Simulation summary

formula & space group & system & functional & remark & result \\
\hline
wurtzite AlN & P63mc & C on N's site next to Sc on Al's site, charge +3, atom: Sc with 3 N at 2.03 to 2.09 Å and 1 C at 2.38 Å, part of the defect & HSE06 ΔSCF on r2SCAN geometries & such values missed their lab check, which had only other elements; an unsure alignment & Sc 2p core-level binding energy shift relative to substitutional Sc on the Al site in charge state 0 1.93 eV \\
MgAl2O4 spinel & Fd-3m & Ru on Al's site & r2SCAN with HSE06 band edges & less sure for a partly filled d or f shell; the host's gap may be too narrow & (+2/+1) CTL above the VBM 1.58 eV; (+2/+1) CTL below the CBM 5.60 eV; (+1/0) CTL above the VBM 3.01 eV; (+1/0) CTL below the CBM 4.17 eV; (0/−1) CTL above the VBM 4.53 eV; (0/−1) CTL below the CBM 2.66 eV \\
amorphous indium gallium oxide with an atomic In:Ga ratio of 1:2 & - & In atom (bonded to 6 O; to 5 O without the defect; 2.28 Å from the defect) at an O vacancy holding two H (charge +2; as one H on metal and a hydroxyl; the missing O was bonded to 2 In and 1 Ga; nearest metals Ga at 1.9 Å, In at 2.3 Å, In at 2.4 Å, In at 3.4 Å and Ga at 3.5 Å) & HSE06 on r2SCAN geometries & such values missed their lab check, which had only other elements; a learned potential made the glass; includes a lasting rearrangement of the glass & ¹¹⁵In NQCC (C_Q) -298 MHz \\
α-GaN & - & Li(i)–Li(Ga), most stable configuration of each charge state & DD-r2SCAN & not checked against measurements & minimum principal component of the elastic dipole tensor for q = 0 (positive = expansive) 4.3 eV; median of the three elastic dipole tensor eigenvalues for the defect with charge 0 (positive when the crystal tends to expand) 7.8 eV; largest principal value of the elastic dipole tensor in charge state 0 (positive for lattice expansion) 10.3 eV \\
bare W(110) surface & - & surface W atom (bonded to 10 W, and to 2 C and Ru of the adsorbate; 0.1 Å above the adsorbate-free surface's top heavy atom) beside intact adsorbed Ru(EtCp)2, coverage = 0.88/nm2 & PBEsol ΔSCF on r2SCAN+rVV10 geometries & its lab check passed, but had no case like this; partly dissociated, with a bond stretched by over 18% & XPS chemical shift of W 4f7/2 from the substrate component 0.15 eV \\
(0001)-oriented hexagonal La2O3 with a hydroxylated surface carrying 10.0 OH sites per nm² & - & surface O atom (bonded to H and 2 La, and to In of the adsorbate; donating an H bond to O; 0.2 Å above the adsorbate-free surface's top heavy atom) beside the adsorbed product of the step O-H* + InMe3 → O-InMe2* + CH4, coverage = 0.83/nm2 & PBEsol ΔSCF on r2SCAN+rVV10 geometries & its lab check passed, but had no case like this; one of several forms of this termination; the surface is metastable, as it has a lower form; the substrate's O line converged slowly; the product may have lower forms; a little less sure, as it converged slowly & XPS chemical shift of O 1s from the substrate component 2.10 eV \\
NbAl3 & I4/mmm & Cl(i) defect, lowest-energy site, Cl referenced to HCl with H2 as by-product & RPBE on rescaled r2SCAN geometries & not checked against measurements & solution energy E_sol excluding zero-point energy 6.06 eV; ΔE_sol (with r2SCAN ZPE correction) 6.07 eV \\
the reaction SiBr3CH3* → SiBr3* + CH3* on Si-terminated TiSi(210) (axes b < c < a) & - & - & harmonic transition-state theory on optB88-vdW//rev-vdW-DF2 & the same calculation in rev-vdW-DF2 missed its lab check on barriers; only an estimate, as no saddle converged & log10 of the rate constant of the forward reaction in s⁻¹ at 200 °C 6.0; log10 of the rate constant of the forward reaction in s⁻¹ at 300 °C 7.3; log10 of the rate constant of the forward reaction in s⁻¹ at 400 °C 8.1; log10(k_rev/s⁻¹) at 300 °C, per site at unit coverages 1.4; log10 of the reaction probability per gas-surface collision at 300 °C -2.2 \\
polar orthorhombic (Pca21) HfO2 with Al on 3.12% of the cation sites and P on 3.12% of the cation sites & - & stress-free, one quasi-random Hf30AlPO64 cell, single domain, axis 1 the long one and 3 along the polarization as counted from fluorite & HSE06 hybrid DFT & not checked against measurements; a more distorted form of the stress-free polar phase is lower & d33 piezoelectric coefficient -1.8 pm/V; d31 piezoelectric coefficient -9.0 pm/V; d32 piezoelectric coefficient -1.9 pm/V; d15 piezoelectric coefficient -7.2 pm/V; d24 piezoelectric coefficient 6.8 pm/V; effective d33,f of a film clamped by its substrate, along c -4.25 pm/V \\
one Cl atom on free-standing monolayer h-BN with a six-atom pore (one ring) whose 6 edge atoms are each terminated by one H & - & - & r2SCAN+rVV10 & r2SCAN+rVV10 missed the one such barrier measured & penetration barrier through the sheet from the landing site 0.73 eV; saddle-point energy for passage through the sheet relative to the isolated atom -0.03 eV; permeation transition-state energy relative to ½ Cl2 1.26 eV; energy at the transition state for passing through, with respect to adsorption on the pristine sheet 0.61 eV \\
thermal ALD of Ni2Al3 on Al-terminated Ni2Al3(10-11) from NiCl2, then Al(N(CH3)2)3, then H2 & - & doses: 10 Pa for 2 s then 100 Pa for 10 s then 100 Pa for 10 s, with 5 s purges & a mean-field microkinetic model on optB88-vdW//rev-vdW-DF2 (worse than guessing on published processes) & this model missed its lab check; growth may be false or begin too cold, as the functionals may put it too far downhill; growth from the precursor alone may be false; self-limited growth, off the film's composition, with solid C favoured & net Al atom uptake per ALD cycle at 300 °C 1.1 atoms/nm²; net Ni atom uptake per ALD cycle at 300 °C 3.1 atoms/nm² \\
TiN(111) with a complete NH monolayer at the would-be N positions & - & C atom (in C4H13N2Si; bonded to 3 H and N; one of 4 alike) of the adsorbed product of the step N-H* + SiH(NMe2)3 → N-SiH(NMe2)2* + HNMe2, coverage = 1.08/nm2 & r2SCAN on r2SCAN+rVV10 geometries & an idealized termination; the product may have lower forms; the hole is probably overscreened in this small cell & Q_Bader of C (final state, incl. core-hole charge) -0.81 e; number of electrons gained by the adsorbate on core-hole formation from Bader analysis, which overestimates the charge transfer 0.54 \\
the reaction cyclo[CCH2CH2CCHCH2CHCH]* + O* → cyclo[CCCH2CH2CCHCH2CH]* + OH* on Ir(100) & - & - & r2SCAN+rVV10//rev-vdW-DF2 & the same calculation in rev-vdW-DF2 missed its lab check & E_a relative to separately adsorbed reactants 1.07 eV \\
diamond(100)-(2×1), with one H on each dimer atom, after adsorbing 1.0 O per nm² & - & reaction O(g) → O(surface), 1.01 nm² cell & RPBE//r2SCAN+rVV10 & r2SCAN+rVV10 missed its lab check on metals; a rebuilt layer, which a real surface needn't reach & average reaction energy from zero to this coverage -3.99 eV \\
amorphous gallium zinc oxide with an atomic Ga:Zn ratio of 1:1 & - & O atom (of a hydroxyl; neighbours Ga at 2.05 Å (which has 3 O), Zn at 2.08 Å (4 O), Ga at 2.15 Å (5 O); H at 0.967 Å; 0.97 Å from the defect) at interstitial H (charge -1; as a hydroxyl; nearest metals Ga at 2.5 Å, Ga at 2.6 Å, Zn at 2.6 Å, Zn at 2.9 Å and Zn at 3.4 Å) & r2SCAN meta-GGA & such values missed their lab check; a learned potential made the glass; metals trap two of the electrons; includes a lasting rearrangement of the glass & oxygen-17 quadrupolar coupling C_Q -6.62 MHz; asymmetry parameter of the nuclear quadrupole interaction 0.22 \\
amorphous phase of In-Ga-Zn-O with 4:1:1 cation stoichiometry & - & In atom (neighbours O at 2.11, 2.21, 2.22 and 2.23 Å; H at 1.80 Å; nearest metal In at 3.29 Å; 1.8 Å from the defect) at interstitial H (charge -1; as H on metal; nearest metals In at 1.8 Å, In at 3.1 Å, In at 3.4 Å, In at 3.5 Å and In at 3.5 Å) & LAK on r2SCAN geometries & such values missed their lab check, which had only other elements; a learned potential made the glass; usually not the lowest form at this charge & ¹¹⁵In NQCC (C_Q) -166 MHz; asymmetry parameter of the nuclear quadrupole interaction 0.13 \\
Ge4Se3S & P-1 & Zn(i) defect, ordered phase of the alloy & r2SCAN+rVV10 with HSE06 band edges & a further charge may be stable; a lower state may be missing & maximum stable charge state, q_max 2 e; q_min (lowest stable charge state) 0.00 e \\
amorphous In2O3 & - & In atom (with a share of the trapped electrons; neighbours O at 2.10, 2.20, 2.27 and 2.29 Å; nearest metal In at 2.83 Å; 3.26 Å from the defect) at interstitial H (charge -1; as a hydroxyl; nearest metals In at 2.6 Å, In at 2.7 Å, In at 2.9 Å, In at 3.2 Å and In at 3.2 Å) & r2SCAN meta-GGA & such values missed their lab check, which had only other elements; a learned potential made the glass; metals trap two of the electrons, and in HSE06 such forms are almost never as stable as charge +1; includes a lasting rearrangement of the glass & ¹¹⁵In NQCC (C_Q) -225 MHz; asymmetry parameter of the nuclear quadrupole interaction 0.30 \\
amorphous phase of In-Ga-Zn-O with 2:1:1 cation stoichiometry & - & O atom (of those within 4 Å) whose 1s level changes most at an O vacancy holding one H (charge -1; with two electrons trapped on metals) & LAK on r2SCAN geometries & such values missed their lab check; a learned potential made the glass; most sites may ionize in a larger cell; some sites aren't minima in HSE06; some sites include a lasting rearrangement of the glass; most sites are probably less stable than at charge +1 & average magnitude of C_Q = e²qQ/h for ¹⁷O across 34 sites 3.76 MHz; unsigned ¹⁷O QCC (C_Q), min. over 34 sites 1.05 MHz; maximum magnitude of the ¹⁷O quadrupolar coupling constant C_Q over 34 sites 5.73 MHz; standard deviation (1σ) of the magnitude of the ¹⁷O quadrupolar coupling constant C_Q over 34 sites 1.18 MHz; mean magnitude of the ¹⁷O quadrupolar coupling constant C_Q over the 6 sites coordinated by 2 In and 1 Ga 4.61 MHz; mean magnitude of the ¹⁷O quadrupolar coupling constant C_Q over the 3 sites coordinated by 2 In and 1 Zn 4.43 MHz \\
HfO2 & Pca21 & Y on Hf's site, charge 0, spin 1/2, about C1 symmetry, nucleus: Hf with 7 O at 2.09 to 2.21 Å, 2.13 Å from the atom with the most spin & r2SCAN on HSE06 geometries & a lower, rearranged state exists; the defect's images may have set the spin's place; the electron may be partly the host's own; the isotropic part lacks core polarization & ¹⁷⁷Hf Fermi contact hyperfine interaction -16.2 MHz; axial part (A∥ − A_iso)/2 of the ¹⁷⁷Hf hyperfine tensor -0.48 MHz \\
gas-phase reaction Hf(CH3O)3Cp + Si(NH2)4 → Hf(CH3O)3(NH2) + Si(NH2)3(cyclo[CHCHCHCHCH]) & - & second reactant: a molecular model of an amino group; surface modeled: silicon nitride & transition-state theory with Eckart tunneling on ωB97M-V//ωB97X-D3(BJ) & not checked against measurements; another of the model's groups binds in the highest saddle, which may lie too low & log10 of the per-collision reaction probability at 300 °C in the high-pressure limit -15.3 \\
aqueous AlCl2(H2O)-NHAl(OH)2(H2O) + HF reaction (Al–N cleavage, AlN cluster model) & - & 3 additional explicit water molecules, 1 M etchant, pathway in which the metal first binds the incoming group & ωB97M-V/C-PCM//B3LYP-D4 & this method missed its lab check; the change with temperature is unreliable; the metal has fewer neighbors than in many solids, so may react far more easily than its film; the metal may hold too few waters; ωB97M-V's barriers on metals are below measured ones; forms with a further bridge, which can be much lower, were left out & log10 of the per-bond transition state theory rate in s⁻¹ at 80 °C in 1 M etchant 4.3 \\
amorphous Ga2O3 & - & Ga atom (with a share of the trapped electrons; neighbours O at 1.87, 1.89 and 1.96 Å; nearest metal Ga at 2.49 Å; 1.41 Å from the defect) at an O vacancy (charge 0; the missing O was bonded to 2 Ga; nearest metals Ga at 1.4 Å, Ga at 1.6 Å, Ga at 2.7 Å, Ga at 3.6 Å and Ga at 3.6 Å) & HSE06 ΔSCF on r2SCAN geometries & not checked against measurements; a learned potential made the glass & E_B(Ga 2p) − ⟨E_B(Ga 2p, defect-free film)⟩ -0.12 eV \\
H interstitial in an amorphous Sn-Zn mixed oxide (Sn:Zn = 1:1 by moles of metal) & - & 155-atom supercell, sample 1 & DD-PBE0 + transition-state theory with r2SCAN prefactors & a learned potential made the glass; the activation energy is too high, to judge by measurements on In-Ga-Zn oxides & activation energy of the defect's diffusivity at charge +1, 100 to 400 °C 1.43 eV; log10 D_0 (cm²/s), q = +1, 100–400 °C -0.9 \\